DFT results

Formula; System; Method; Energy of substitution [eV]
L21 MnCo2Si; Si-site Ag (AgSi), 1 in 8; DFT (r2SCAN); 4.02